Simulation summary

Q: What does PBE give for the (11-20) surface of Pb2SnS2Te in P3m1 (4.3 Å film)?
A: The electron affinity χ is 3.3 eV.

Q: What does r2SCAN give for a nanosheet of Sn3Te2Se4?
A: The electron affinity χ is 5.3 eV.

Q: What does r2SCAN give for the orthorhombic Al2GaAsSb2 (010) surface in Imm2, #44 (film 12.7 angstroms in thickness)?
A: The electron affinity χ is 4.3 eV.

Task: estimate the HSE06@PBE result for a nanosheet of monoclinic BiSbTe3 in C2/m, #12 (2 layers thick).
Answer: electron affinity χ 4.2 eV